Computed values

Q: What does r2SCAN molecular dynamics give for one impact of a neutral 50 eV Ar atom on HCl-treated α-cristobalite SiO2(101), 4.9 single silanols and 2.5 added HCl per nm² (incident along the normal, on a line that passes 1.64 Å from O 0.3 Å below the top and 1.97 Å from H at the top, slab at 0 K) (remark: one trajectory, not a mean)?
A: The maximum recoil energy E_r,max of Cl slab atoms is 0.46 eV and the maximum recoil energy E_r,max of H slab atoms is 0.94 eV.